Computed values

rhombohedral CsICl<sub>6</sub>(11-20) slab (space group R-3m), thickness t = 5.0 Å by HSEsol → ionization potential 7.75 eV
NaCl-type NpP by r2SCAN-L → density of states within about 0.4 eV of the Fermi level 1.480 states/eV per atom, spin polarisation near the Fermi level 71.20 %, largest spin moment on one atom 3.480 μB [observed: ordered moment = 1.8 μB (NaCl type, for Np, smaller of two moments in 3+3- structure)]
rhombohedral LiSbO<sub>3</sub> (space group R-3c) by HSE06 → theoretical band gap 3.89 eV
orthorhombic Zn<sub>4</sub>MgSe<sub>4</sub>Te(010) slab (space group Imm2), thickness t = 8.2 Å by r²SCAN → ionization potential 5.70 eV
trigonal TaAlC<sub>2</sub> (space group P3m1), germanium on the aluminum site (GeAl), substitution level 1/9 by WC (remark: doubtful: it includes the strain energy of another functional's geometry) → substitution energy 1.76 eV
triclinic SnSiAs<sub>2</sub>S<sub>2</sub> (space group P1) by HSE06+D3 → volume 26.1 Å³ per atom
InGaTe3 (space group Cc), (010) surface, 19.2 Å film by r²SCAN → theoretical smallest direct gap 1.272 eV
Ba2In7Al (space group P-4m2), neutral Ba vacancy, 30-atom cell by HSEsol → density of states within about 0.4 eV of the Fermi level 0.269 states/eV per atom